Relaxed structures from a DFT study of the etch step Cl2(g) → 2 Cl (each on 1 Ge) (Cl2 breaking its Cl-Cl bond) on bare Ge(111), with adatoms and rest atoms (2×2)

They can include metastable forms, forms that only their symmetry keeps from distorting, and reference structures, such as a clean host or a free molecule. Many lattices were held, and may come from another functional. Learned potentials proposed many of the starting structures, and made any amorphous part.

A slab (2 Cl, 75 Ge and 12 H atoms), relaxed in r2SCAN+rVV10 with the first 36 atoms held:
89
Lattice="13.8561 0 0 -6.928 11.9997 0 0 0 27.5" pbc="T T F"
H 0.021 0.011 6.003
H 6.934 0.01 6
H 3.463 1.998 6.003
H 10.391 2.024 6.003
H 0.006 4.01 6
H 6.949 4.011 6.003
H 3.463 6.024 6.003
H 10.391 5.998 6.003
H 0.022 8.011 6.003
H 6.934 8.01 6
H -3.465 10.024 6.003
H 3.463 9.998 6.003
Ge 0 0 7.544
Ge 6.928 0 7.544
Ge 3.464 2 7.544
Ge 10.392 2 7.544
Ge 0 4 7.544
Ge 6.928 4 7.544
Ge -3.464 6 7.544
Ge 3.464 6 7.544
Ge 0 8 7.544
Ge 6.928 8 7.544
Ge -3.464 10 7.544
Ge 3.464 10 7.544
Ge 4.619 0 8.36
Ge 11.547 0 8.36
Ge 1.155 2 8.36
Ge 8.083 2 8.36
Ge -2.309 4 8.36
Ge 4.619 4 8.36
Ge 1.155 6 8.36
Ge 8.083 6 8.36
Ge -2.309 8 8.36
Ge 4.619 8 8.36
Ge -5.773 10 8.36
Ge 1.155 10 8.36
Ge 4.674 0.004 10.786
Ge 11.576 0.003 10.838
Ge 8.044 1.942 10.806
Ge 1.126 2.066 10.789
Ge -2.223 3.997 10.808
Ge 4.613 4.017 10.84
Ge 1.122 5.922 10.808
Ge 8.051 6.08 10.809
Ge -2.314 7.989 10.84
Ge 4.706 8.007 10.808
Ge 8.053 9.937 10.789
Ge 1.118 10.061 10.806
Ge 2.298 0 11.26
Ge 9.242 4.007 11.261
Ge 2.314 7.991 11.26
Ge 9.279 0.001 11.695
Ge 5.75 2.022 11.709
Ge -1.157 6.014 11.75
Ge -1.177 9.983 11.709
Ge -1.146 1.988 11.755
Ge 2.329 3.99 11.762
Ge 5.773 5.989 11.75
Ge -4.599 8.012 11.761
Ge 5.781 10.016 11.755
Ge 2.323 0.012 13.588
Ge 9.283 4.038 13.654
Ge 2.354 8.004 13.655
Ge 9.284 0.015 14.188
Ge 5.746 2.027 14.21
Ge -1.185 9.991 14.211
Ge -1.01 2.129 14.269
Ge 2.158 3.994 14.28
Ge -1.049 5.844 14.262
Ge 5.873 6.171 14.263
Ge 9.088 8.029 14.279
Ge 5.918 9.889 14.269
Ge 10.403 2.143 14.827
Ge 7.074 4.044 14.82
Ge 10.367 5.944 14.818
Ge 3.434 6.08 14.813
Ge 0.144 7.971 14.821
Ge 3.476 9.883 14.835
Ge 0.206 0.007 14.856
Ge 6.943 0.008 14.858
Ge 3.337 1.85 14.883
Ge -3.594 10.17 14.882
Ge 0.016 4.001 15.531
Ge 6.945 8.011 15.532
Ge 9.258 4.015 16.272
Ge 2.329 7.996 16.271
Ge 2.313 0.009 16.446
Cl 6.953 0.005 17.058
Cl 2.371 0.009 18.633

A slab (2 Cl, 75 Ge and 12 H atoms), relaxed in r2SCAN+rVV10 with the first 36 atoms held:
89
Lattice="13.8561 0 0 -6.928 11.9997 0 0 0 27.5" pbc="T T F"
H 0.021 0.011 6.003
H 6.934 0.01 6
H 3.463 1.998 6.003
H 10.391 2.024 6.003
H 0.006 4.01 6
H 6.949 4.011 6.003
H 3.463 6.024 6.003
H 10.391 5.998 6.003
H 0.022 8.011 6.003
H 6.934 8.01 6
H -3.465 10.024 6.003
H 3.463 9.998 6.003
Ge 0 0 7.544
Ge 6.928 0 7.544
Ge 3.464 2 7.544
Ge 10.392 2 7.544
Ge 0 4 7.544
Ge 6.928 4 7.544
Ge -3.464 6 7.544
Ge 3.464 6 7.544
Ge 0 8 7.544
Ge 6.928 8 7.544
Ge -3.464 10 7.544
Ge 3.464 10 7.544
Ge 4.619 0 8.36
Ge 11.547 0 8.36
Ge 1.155 2 8.36
Ge 8.083 2 8.36
Ge -2.309 4 8.36
Ge 4.619 4 8.36
Ge 1.155 6 8.36
Ge 8.083 6 8.36
Ge -2.309 8 8.36
Ge 4.619 8 8.36
Ge -5.773 10 8.36
Ge 1.155 10 8.36
Ge 4.691 0.002 10.79
Ge 11.552 0.002 10.842
Ge 8.039 1.932 10.804
Ge 1.121 2.063 10.79
Ge -2.225 3.996 10.804
Ge 4.619 3.998 10.841
Ge 1.122 5.928 10.802
Ge 8.047 6.076 10.804
Ge -2.31 8.004 10.842
Ge 4.707 8.008 10.804
Ge 8.049 9.942 10.79
Ge 1.111 10.069 10.804
Ge 2.311 0.002 11.265
Ge 9.239 4.001 11.26
Ge 2.315 8.001 11.26
Ge 9.257 -0.001 11.747
Ge -1.162 6.016 11.745
Ge 5.765 5.983 11.747
Ge 5.759 2.01 11.757
Ge 12.703 1.982 11.756
Ge 2.327 3.992 11.755
Ge -4.602 8.011 11.757
Ge -1.17 9.991 11.756
Ge 5.775 10.021 11.759
Ge 2.309 0.005 13.604
Ge 9.237 4.015 13.644
Ge 2.305 8.01 13.645
Ge 9.066 0.008 14.248
Ge -1.068 5.856 14.244
Ge 5.858 6.155 14.248
Ge 5.825 1.856 14.262
Ge -1.049 2.123 14.262
Ge 2.153 3.975 14.261
Ge 9.083 8.039 14.264
Ge 5.878 9.888 14.264
Ge -1.107 10.155 14.264
Ge 10.35 2.099 14.799
Ge 7.027 3.998 14.805
Ge 10.335 5.924 14.816
Ge 3.406 6.088 14.805
Ge 0.097 8.014 14.805
Ge 3.419 9.913 14.815
Ge 0.184 0.005 14.871
Ge 3.371 1.845 14.871
Ge -3.556 10.166 14.875
Ge 6.924 0.006 15.529
Ge 0.002 4.003 15.522
Ge 6.93 8.01 15.528
Ge 9.238 4 16.248
Ge 2.308 8 16.248
Ge 2.315 0.011 16.42
Cl 2.329 0.047 18.622
Cl 2.473 0.019 21.326
